DFT (PBEsol) run on orthorhombic GeSi2C2Sn in Imm2 finished: E_f = 0.33 eV per atom